the aqueous conversion of [Ti(NH3)(OH)4] (trigonal bipyramidal, singlet) to [Ti(NH3)(OH)4(H2O)] (octahedral, singlet), balanced by liquid water by r2SCAN-D4/SMD//B3LYP-D4 with no outer waters (remark: not checked against measurements) => ΔG° at 25 °C 8.1 kJ mol⁻¹
aqueous conversion of [Cu(C6H5N3)(H2O)5]²⁺ (octahedral, doublet, ligand bound by 1 ring N, protonated at ring N) to [Cu(C6H5N3)(H2O)4]²⁺ (square pyramidal, doublet, ligand bound by 1 ring N, protonated at ring N), balanced by liquid water; ligand, in any protonation state: benzotriazole by ωB97M-V/SMD//B3LYP-D4 with no outer waters (remark: not checked against measurements; a structure keeps a stray imaginary mode) => ΔG° at 25 °C 5.8 kJ mol⁻¹